Calculated properties

Q: What does r²SCAN give for the C-F pair (interstitial C and F off-centre on a vacant Mo site) in Mo [Im-3m] (108-site supercell, 3.02 Å apart, sharing 2 host neighbours, C beside 6 Mo, F beside 5 Mo)?
A: The relaxation volume difference ΔΩ_rel (pair minus sum of isolated defects) is 0.5 Å³, the max. displacement of a matrix atom is 0.40 Å, the Bader charge on C is -1.49 e, the shortest carbon-molybdenum distance is 1.94 Å, the Bader charge on F is -0.80 e and the shortest fluorine-molybdenum distance is 2.18 Å.